r2SCAN+rVV10 run on Nd4Sb3 (I-43d) finished: formation energy = -1.27 eV/atom
rev-vdW-DF2 run on Ag2HgSI2 (Cmc21) finished: formation energy = -0.19 eV/atom
r2SCAN+U run on NaV3O7 (C2) finished: formation energy = -2.43 eV/atom
HSE06 run on Na6CdCl8 (Fm-3m) finished: formation energy = -1.81 eV/atom
r²SCAN run on Fe3Ni13 (P-6m2) finished: formation energy = -0.08 eV/atom
r²SCAN run on Ta3B2 (P4/mbm) finished: formation energy = -0.74 eV/atom
r²SCAN run on Tc6Ru2H (Fm-3m) finished: formation energy = 0.03 eV/atom
r²SCAN run on YbTl3 (Pm-3m) finished: formation energy = -0.29 eV/atom; vs experiment: formation enthalpy = -26.21 kcal/mol, or -0.2841 eV/atom (AuCu3 type, 298 K, DTA)